{"formula": "alpha-VNaO3", "case": "element: O, site: O3", "xc": "the Bethe-Salpeter equation for an X-ray absorption spectrum (on r²SCAN's bands)", "remark": "at one of O's 3 sites", "X-ray absorption cross section at the first maximum of the oxygen K edge from the Bethe–Salpeter equation [Mb]": 2.03}
{"formula": "MoNdBO6", "sg": "P21/c", "case": "element: O, site: O6", "xc": "the Bethe-Salpeter equation for an X-ray absorption spectrum (on r²SCAN's bands)", "remark": "at one of O's 6 sites", "X-ray absorption cross section at the first maximum of the oxygen K edge from the Bethe–Salpeter equation [Mb]": 2.36}